First-principles data

Within WC, Pb4Bi2O (space group No. 139) is found to have a density of states within about 0.2 eV of the Fermi level of 0.251 states/eV per atom.

Within PBEsol+SOC, SrCo2As2 (space group No. 139) is found to have a density of states within about 0.2 eV of the Fermi level of 0.635 states/eV per atom, a largest spin moment on one atom of 0.560 μB and a largest orbital moment on one atom, in size of 0.024 μB.

VRh3 (space group No. 221) (-0.75% [111] uniaxial strain) was studied in HSE06 hybrid DFT, where its density of states within about 0.2 eV of the Fermi level equals 0.383 states/eV per atom, its mean Fermi velocity equals 6.525 10⁵ m/s, its energy relative to the unstrained cell equals 1.262 meV/atom and its uniaxial stress, positive in tension equals -4.120 GPa.

Au5Sn (space group No. 155) (external pressure of 5 GPa) was studied in LDA (VWN), where its density of states within about 0.2 eV of the Fermi level equals 0.275 states/eV per atom.

Within r2SCAN meta-GGA, Sc3Au2Rh (space group No. 123) is found to have a density of states within about 0.2 eV of the Fermi level of 0.664 states/eV per atom, a Drude plasma energy (mean over directions) of 5.614 eV, a Drude plasma energy (in the basal plane) of 6.004 eV, a Drude plasma energy (along c) of 4.740 eV, a resistivity times mean free path, ρλ (mean over directions) of 9.775 10⁻¹⁶ Ω m² and a resistivity times mean free path, ρλ (in the basal plane) of 8.749 10⁻¹⁶ Ω m².

Within TASK, Ti2ZnGe3 (space group Amm2) (-1% biaxial strain in the (100) plane) is found to have a density of states within about 0.2 eV of the Fermi level of 0.441 states/eV per atom.

Within TM, MgLaPd2Ge (space group No. 119) is found to have a density of states within about 0.2 eV of the Fermi level of 0.648 states/eV per atom.

Pd2CdZn6 (space group No. 189) was studied in WC, where its density of states within about 0.2 eV of the Fermi level equals 0.310 states/eV per atom.

TaV2N3 (space group No. 155) was studied in r2SCAN+SOC, where its density of states within about 0.2 eV of the Fermi level equals 0.071 states/eV per atom.

Within r2SCAN meta-GGA, Cu3Ti-type Cu3Sn is found to have a density of states within about 0.2 eV of the Fermi level of 0.257 states/eV per atom.

YHf2N3 (space group No. 164) was studied in SCAN+rVV10, where its density of states within about 0.2 eV of the Fermi level equals 0.234 states/eV per atom.

La3Al (space group No. 221) was studied in HSE06 hybrid DFT, where its density of states within about 0.2 eV of the Fermi level equals 1.104 states/eV per atom.

TaCuGe (space group P4/nmm) was studied in OFR2, where its density of states within about 0.2 eV of the Fermi level equals 0.203 states/eV per atom.

Within DFT (PBEsol), BaPtInSn2 (space group No. 44) is found to have a density of states within about 0.2 eV of the Fermi level of 0.402 states/eV per atom, a shear modulus (Hill average) of 27.23 GPa, a Young's modulus (Hill average) of 71.96 GPa, a Poisson's ratio (Hill average) of 0.321, a longitudinal speed of sound in a polycrystal of 3.460 km/s and a transverse speed of sound in a polycrystal of 1.776 km/s.

TiCoPtGa (space group No. 119) (external pressure of 8 GPa) was studied in r2SCAN meta-GGA, where its density of states within about 0.2 eV of the Fermi level equals 0.263 states/eV per atom and its mean Fermi velocity equals 2.731 10⁵ m/s.

Within DFT (PBEsol), CoAl2 (space group No. 189) is found to have a density of states within about 0.2 eV of the Fermi level of 0.379 states/eV per atom, a shear modulus (Hill average) of 75.94 GPa, a Young's modulus (Hill average) of 194.8 GPa, an elastic constant C11 of 275.2 GPa, an elastic constant C12 of 117.9 GPa and an elastic constant C13 of 87.79 GPa.

CaLa2Ir (space group No. 160) was studied in DFT (PBEsol), where its density of states within about 0.2 eV of the Fermi level equals 1.058 states/eV per atom, its mean Fermi velocity equals 2.934 10⁵ m/s, its shear modulus (Hill average) equals 11.59 GPa, its Young's modulus (Hill average) equals 30.26 GPa, its elastic constant C11 equals 52.25 GPa and its elastic constant C12 equals 25.23 GPa.

Within r2SCAN meta-GGA, HfWCu4 (space group No. 216) (lattice fixed to that of HfWZn4) is found to have a density of states within about 0.2 eV of the Fermi level of 0.802 states/eV per atom and a spin polarisation near the Fermi level of -6.61 %.

Within PBEsol+D3(BJ), hcp metallic silver (+1.5% shear, axes [11-20] and [0001]) is found to have a density of states within about 0.2 eV of the Fermi level of 0.275 states/eV per atom, a mean Fermi velocity of 13.32 10⁵ m/s, an energy relative to the unstrained cell of 0.131 meV/atom and a shear stress of 0.388 GPa.

CaRh3Ga2 (space group No. 191) (lattice fixed to that of LaRh3Ga2) was studied in HISS+SOC (remark: doubtful), where its density of states within about 0.2 eV of the Fermi level equals 0.315 states/eV per atom.

V2Pt3Zn (space group No. 123) ([001] axis strained by +1.5%, remaining dimensions unchanged) was studied in r2SCAN meta-GGA, where its density of states within about 0.2 eV of the Fermi level equals 0.575 states/eV per atom, its energy relative to the unstrained cell equals 3.369 meV/atom and its uniaxial stress, positive in tension equals 5.017 GPa.

Zr2CSb (space group No. 194) was studied in r2SCAN meta-GGA, where its density of states within about 0.2 eV of the Fermi level equals 0.499 states/eV per atom.

Within r2SCAN+SOC, NbMoGe2 (space group No. 44) is found to have a density of states within about 0.2 eV of the Fermi level of 0.623 states/eV per atom and a mean Fermi velocity of 3.056 10⁵ m/s.

Within HSE06 hybrid DFT, Sc2ZrZnCu2Al3 (space group Amm2) is found to have a density of states within about 0.2 eV of the Fermi level of 0.444 states/eV per atom.